First-principles data

1. Fe(C4H5NO4)(H2O)3⁺ (aq), octahedral, sextet, ligand bound by 1 amine N and 2 carboxyl O; ligand, in any protonation state: L-aspartate: B3LYP-D4/C-PCM with no outer waters shortest bond length from Fe to the ligand's carboxyl O 1.928 Å, longest bond length from Fe to the ligand's carboxyl O 1.980 Å, bond length from Fe to the ligand's amine N 2.135 Å, shortest bond length from Fe to water 2.091 Å, longest bond length from Fe to water 2.104 Å
2. aqueous [Fe(C2O4)(H2O)4] complex, octahedral, quintet, ligand bound by 2 carboxyl O; ligand, in any protonation state: oxalate: B3LYP-D4/C-PCM with no outer waters shortest bond length from Fe to the ligand's carboxyl O 2.066 Å, longest bond length from Fe to the ligand's carboxyl O 2.137 Å, shortest bond length from Fe to water 2.164 Å, longest bond length from Fe to water 2.189 Å